Computed values

Q: What does MS-B86bl give for v_Y[0] (next to 2 Bi, 6 Mg and 6 Y) in BiMg5Y6 (Immm, orthorhombic) (cell size N_atoms = 24)?
A: The density of states within about 0.4 eV of the Fermi level is 0.843 states/eV per atom.

Q: What does DFT-HSE06 give for Na_Ti in D019 InTi3 (Na doping level: 16.7%)?
A: The density of states within about 0.4 eV of the Fermi level is 0.851 states/eV per atom.

Task: estimate the DFT-HSE06 result for v_Al[0] (site 3 of 4) in Al4Pt2TaTi (Pmm2, orthorhombic) (cell size N_atoms = 32).
Answer: density of states within about 0.4 eV of the Fermi level 0.530 states/eV per atom

Task: estimate the DFT-r2SCAN result for Sb_Se (next to 3 Hf) in ordered Hf0.75Ti0.25Se1.5Te0.5 (P2/m, monoclinic) (substituted fraction x = 1/24).
Answer: density of states within about 0.4 eV of the Fermi level 0.290 states/eV per atom

Task: estimate the HSE06+D3(BJ) result for Ag_Sn in Nb2S8SnTi (C2, monoclinic) (substituted fraction x = 1/4) (remark: doubtful: the cells may differ in a second way, such as a distortion that only some of them made, so their differences needn't come from the stated change).
Answer: density of states within about 0.4 eV of the Fermi level 0.204 states/eV per atom

Task: estimate the HSE12s result for Ni_Zn[0] (next to 5 Cu and 3 Ni) in Cu2NiZn3 (P-3m1, trigonal) (cell size N_atoms = 36).
Answer: density of states within about 0.4 eV of the Fermi level 0.271 states/eV per atom

Q: What does DFT-HSE06 give for Si substituting for B (next to 3 As and 1 P) in In3B3P5As (P3m1) (1 in 9)?
A: The density of states within about 0.4 eV of the Fermi level is 0.061 states/eV per atom.

Q: What does DFT-r2SCAN give for Sn_In (site 2 of 2) in In2NiRh4Zn (P4/mmm, tetragonal) (Sn doping level: 25%)?
A: The density of states within about 0.4 eV of the Fermi level is 0.520 states/eV per atom, the spin polarisation near the Fermi level is -53.31 %, the net spin moment of the cell is 3.997 μB and the largest spin moment on one atom is 1.101 μB.

Q: What does DFT-PBEsol give for F_C in rocksalt hafnium(IV) carbide (F doping level: 3.7%)?
A: The density of states within about 0.4 eV of the Fermi level is 0.174 states/eV per atom.

Q: What does optB88-vdW give for Cs_Ba in BaBiPt (P-6m2, hexagonal) (substituted fraction x = 1/8)?
A: The density of states within about 0.4 eV of the Fermi level is 0.641 states/eV per atom.

Task: estimate the DFT-r2SCAN result for As2CaNi2Y (P63/mmc, hexagonal).
Answer: density of states within about 0.4 eV of the Fermi level 0.502 states/eV per atom

Q: What does HSE06+D3(BJ) give for S4Se2Ti3 (P3m1, trigonal)?
A: The density of states within about 0.4 eV of the Fermi level is 0.122 states/eV per atom.

Q: What does DFT-PBEsol give for a neutral Ca-on-In antisite in CaIn3 (P63/mmc) (24-atom cell)?
A: The density of states within about 0.4 eV of the Fermi level is 0.511 states/eV per atom.

Task: estimate the DFT-r2SCAN result for Zr_Hf in CuHfTi (P4/mmm, tetragonal) (substituted fraction x = 1/8).
Answer: density of states within about 0.4 eV of the Fermi level 0.656 states/eV per atom

Q: What does DFT-PBEsol give for CCrReSc2Si2 (P1, triclinic)?
A: The density of states within about 0.4 eV of the Fermi level is 0.544 states/eV per atom.

Task: estimate the DFT-PBEsol result for Mn3WFe2B4 (Amm2).
Answer: density of states within about 0.4 eV of the Fermi level 0.697 states/eV per atom, spin polarisation near the Fermi level 2.40 %, largest spin moment on one atom 2.134 μB and energy of mixing from Mn2FeB2 and W2FeB2 in the P4/mbm structure 5.830 meV/atom